MgCu2-type CeAl₂ / vdW-DF-cx / lattice constant a: 7.900 Å; vs lab value: a = 8.06 Å (C15 (Cu2Mg type), diffraction)
orthorhombic La₄Ni₃O₁₀ (Cmce) / LDA / formation energy: -2.71 eV/atom